| Crystal | Space group | Method | Result |
|---|---|---|---|
| ordered PtTe0.5Se1.5 | C2/m | r2SCAN+rVV10 | elastic stiffness C46 -17.1 GPa |
| Fe6O7F5 | Pm | r2SCAN+U | elastic stiffness C11 163 GPa; elastic stiffness C12 110 GPa; elastic stiffness C13 116 GPa; elastic stiffness C22 329 GPa; elastic stiffness C23 114 GPa; elastic stiffness C33 180 GPa |
| Sn3SeS2 | P-3m1 | r2SCAN+rVV10 | elastic stiffness C11 101 GPa; elastic stiffness C12 30.2 GPa; elastic stiffness C13 45.5 GPa; elastic stiffness C33 85.1 GPa; elastic stiffness C44 51.9 GPa; elastic stiffness C14 22.4 GPa |
| Cu2IrSr | R-3m | DFT-r2SCAN | elastic stiffness C11 209 GPa; elastic stiffness C12 97.2 GPa; elastic stiffness C13 22.5 GPa; elastic stiffness C33 113 GPa; elastic stiffness C44 12.9 GPa; elastic stiffness C14 10.9 GPa |